Formula & Space group & System & Theory & Formation energy [eV per atom] \\
\hline
cubic Yb2ZnPb & Fm-3m & treated as non-magnetic & DFT-r2SCAN & -0.54 \\